First-principles data

Q: What does r2SCAN meta-GGA give for In8Al2P8BiSb (Pm, monoclinic) (-2% biaxial strain parallel to (010))?
A: The first-shell Bi bond distance (max.) is 2.838 Å.

Task: estimate the DFT (PBEsol) result for scandium bismuth oxide (ScBiO3) (Cc, monoclinic) (uniaxial strain ∥ [001]: -0.75%).
Answer: first-shell Bi bond distance (max.) 2.457 Å and mean transverse normal strain 0.232 %